First-principles data

CdMg2Se3 (space group P-3m1) | RPBE | volume: 23 Å³ per atom
AlB7N8 (space group P-6m2), 2 GPa | PBE+D3(BJ) | volume: 9 Å³ per atom
WCrO6 (space group Pm) | PET-OMAD-S+D3(BJ) (machine-learned potential) (remark: without LO-TO splitting) | highest zone-center phonon frequency: 1048 cm⁻¹
Mo3VS8 (space group Imm2), applied [100]–[001] shear of +3% | r2SCAN+D3(BJ) | mean distance to the nearest neighbour: 2.366 Å | shortest distance from V to its first shell of neighbours: 2.326 Å | longest distance from V to its first shell of neighbours: 2.359 Å
Ba2SrZr3O9 (space group P-3m1) | SevenNet-l3i5 (machine-learned potential) | bulk modulus: 150 GPa
Sn2NBr, atomically thin sheet, -0.8% in-plane uniaxial strain perpendicular to the shortest lattice vector | WC | electron affinity: 4.9 eV
TiMoSeTe3 (space group P3m1), uniaxial strain ε = -3% along [11-20] | vdW-DF-cx (remark: doubtful) | density of states within about 0.2 eV of the Fermi level: 0.326 states/eV per atom
Ti3ReS8 (space group P-6m2) | DFT (PBE) (remark: doubtful) | density of states within about 0.4 eV of the Fermi level: 0.410 states/eV per atom